crystal & case & theory & remark & segregation energy from the same sort of site in bulk MoSi2 (negative if bound) (most stable site) [eV] \\
\hline
substitutional Co on the Si site at the (112)[1-10] symmetric tilt grain boundary of C11b MoSi2 & solute coverage 1.22 atoms/nm² & r2SCAN meta-GGA & not checked against measurements & -1.10 \\